First-principles data

* (100)-oriented PdAl₃ surface in #62, thickness t = 13.4 Å: DFT-LDA work function Φ 4.08 eV
* CoSb₂O₃Br₂, Pb substituting for Sb in a sheet, x_Pb = 12.5%: r²SCAN+rVV10 (remark: not the ground state; doubtful) work function Φ 5.85 eV
* (100)-oriented Ca₂Ni₂Zn surface in #71, thickness t = 4.1 Å: DFT-LDA work function Φ 3.19 eV
* IrPt, film, in (001) orientation,, approximately 8 Å thick, with Rh on the outermost Ir sites: HISS work function Φ 5.46 eV
* TiTaMn, film, in (110) orientation,, approximately 11 Å thick, with Fe on the outermost Mn sites: HSE work function Φ 4.28 eV
* BaGa₂Al₄, film, in (110) orientation,, ca. 9 Å thick, in the ordered crystal's own setting: WC work function Φ 3.93 eV
* InSbO₃, Hg substituting for In in a sheet, 1 out of 6: HSE (remark: doubtful: a missing or small moment may come from starting with too little spin, or none) work function Φ 5.99 eV
* (001)-oriented HfTi₄C₂N₃ surface in #12, thickness t = 9.7 Å: HSE work function Φ 3.67 eV
* (010)-oriented Hf₃Pt₂PdZnIn₂ surface in #38, thickness t = 19.3 Å: GGA-PBEsol work function Φ 4.36 eV
* (101̄0)-oriented Ti₂TaZn₆ surface in #191, thickness t = 12.6 Å: GGA-PBEsol work function Φ 4.75 eV
* (010)-oriented Ca₃Zn₂Ge₄ surface in #12, thickness t = 4.2 Å: HSE work function Φ 3.19 eV
* (001)-oriented RhCo surface in #10, thickness t = 18.9 Å: DFT-LDA work function Φ 5.18 eV
* (110)-oriented Hf₂NbCN₂ surface in #107, thickness t = 9.0 Å: GGA-PBEsol work function Φ 2.85 eV
* (101̄0)-oriented CsMo₃S₃ surface in #176, thickness t = 8.0 Å: WC work function Φ 2.57 eV
* InSn in I41/amd, (110) surface, 5.1 Å film: BEEF-vdW work function Φ 4.26 eV
* (001)-oriented Y₂GaTe surface in #63, thickness t = 4.1 Å: HISS work function Φ 2.80 eV
* Fe₅Co₆Al, film, in (001) orientation,, ~12 Å slab cut parallel to {110} of the cubic parent structure, with Cu occupying the outermost Co sites: GGA-PBEsol work function Φ 4.98 eV
* (001)-oriented Ru₂Si surface in #12, thickness t = 16.2 Å: r²SCAN work function Φ 4.59 eV
* (112̄0)-oriented Hf₂TaC₂N surface in #156, thickness t = 4.8 Å: HSE12s work function Φ 3.64 eV
* (100)-oriented Cu₇GaSi₂ surface in #139, thickness t = 7.9 Å: r²SCAN+SOC work function Φ 4.73 eV
* LaPdBi₂, film, in (101) orientation,, ca. 8 Å thick, in the ordered crystal's own setting: HSE work function Φ 4.24 eV
* (001)-oriented Hf₂Sb surface in #139, thickness t = 14.2 Å: HSEsol work function Φ 4.24 eV
* (100)-oriented Sn₃TeSe₃ surface in #11, thickness t = 8.8 Å: SOGGA work function Φ 4.86 eV
* (101)-oriented Mg₂Y₃Sc surface in #123, thickness t = 13.9 Å: DFT-LDA (remark: doubtful: the cells may differ in a second way, such as a distortion that only some of them made, so their differences needn't come from the stated change) work function Φ 3.36 eV